Calculated properties

harmonic transition-state theory on RPBE//rev-vdW-DF2 gives the reaction cyclo[CH2CH2CH2CH2CHCH]* → cyclo[CH2CH2CH2CHCHCH]* + H* on Si-terminated Mo3Si(110) (remark: the reactant is unbound in this method, so this means little) a log10 of the forward rate constant in s⁻¹ (200 °C) of 4.1, a log10 of the forward rate constant in s⁻¹ (300 °C) of 5.4 and a log10 of the forward rate constant in s⁻¹ (400 °C) of 6.3.